## Sc6FeS2 [P-62m]
r2SCAN results
Im ε_inter at ħω = 0.5 eV: 55
Im ε_inter at ħω = 0.75 eV: 38
Im ε_inter at ħω = 1 eV: 27
Im ε_inter at ħω = 1.25 eV: 28
Im ε_inter at ħω = 1.5 eV: 23
Im ε_inter at ħω = 2 eV: 16

## orthorhombic Mg2Ni2Al [Immm]
r2SCAN results
Im ε_inter at ħω = 0.5 eV: 90
Im ε_inter at ħω = 0.75 eV: 25
Im ε_inter at ħω = 1 eV: 13
Im ε_inter at ħω = 1.25 eV: 12
Im ε_inter at ħω = 1.5 eV: 15
Im ε_inter at ħω = 2 eV: 15

## tetragonal Hf2MoZn [P4/mmm]
r2SCAN results
Im ε_inter at ħω = 0.5 eV: 75
Im ε_inter at ħω = 0.75 eV: 34
Im ε_inter at ħω = 1 eV: 20
Im ε_inter at ħω = 1.25 eV: 17
Im ε_inter at ħω = 1.5 eV: 14
Im ε_inter at ħω = 2 eV: 15

## tetragonal Zr2TaZn [P4/mmm]
r2SCAN results
Im ε_inter at ħω = 0.5 eV: 72
Im ε_inter at ħω = 0.75 eV: 47
Im ε_inter at ħω = 1 eV: 28
Im ε_inter at ħω = 1.25 eV: 20
Im ε_inter at ħω = 1.5 eV: 16
Im ε_inter at ħω = 2 eV: 16

## ScPd2Ga2 [Pmmn]
r2SCAN results
Im ε_inter at ħω = 3 eV: 11
Im ε_inter at ħω = 5 eV: 8.3

## rhombohedral Ba2Mg6AgGa [R-3m]
r2SCAN results
Im ε_inter at ħω = 0.5 eV: 41
Im ε_inter at ħω = 0.75 eV: 39
Im ε_inter at ħω = 1 eV: 41
Im ε_inter at ħω = 1.25 eV: 35
Im ε_inter at ħω = 1.5 eV: 30
Im ε_inter at ħω = 2 eV: 22

## orthorhombic Mg5Ga2 [Ibam]
r2SCAN results
Im ε_inter at ħω = 3 eV: 11
Im ε_inter at ħω = 5 eV: 1.9

## tetragonal CoNi2CuN [P4/mmm]
r2SCAN results
Im ε_inter at ħω = 3 eV: 8.7
Im ε_inter at ħω = 5 eV: 9.5

## rhombohedral FrAmTe2 [R-3m]
r2SCAN+rVV10 results
Im ε_inter at ħω = 0.5 eV: 4.2
Im ε_inter at ħω = 0.75 eV: 1.9
Im ε_inter at ħω = 1 eV: 1.1
Im ε_inter at ħω = 1.25 eV: 1.7
Im ε_inter at ħω = 1.5 eV: 1.5
Im ε_inter at ħω = 2 eV: 3.3

## monoclinic Ni2Al5 [C2/c]
r2SCAN results
Im ε_inter at ħω = 0.5 eV: 65
Im ε_inter at ħω = 0.75 eV: 47
Im ε_inter at ħω = 1 eV: 40
Im ε_inter at ħω = 1.25 eV: 38
Im ε_inter at ħω = 1.5 eV: 34
Im ε_inter at ħω = 2 eV: 35

## YRh2B2 [I4/mmm]
r2SCAN results
Im ε_inter at ħω = 3 eV: 11
Im ε_inter at ħω = 5 eV: 7.2

## tetragonal YPt4In6 [I-42m]
r2SCAN results
Im ε_inter at ħω = 0.5 eV: 8.5
Im ε_inter at ħω = 0.75 eV: 13
Im ε_inter at ħω = 1 eV: 14
Im ε_inter at ħω = 1.25 eV: 24
Im ε_inter at ħω = 1.5 eV: 24
Im ε_inter at ħω = 2 eV: 19